We ran PET-OMat-S (machine-learned potential) on PtPdNi₂ in P4mm and found that its bulk modulus B is 199 GPa.
We ran PBEsol on LiRhSc₂ in Fm3̄m and found that its bulk modulus B is 93 GPa.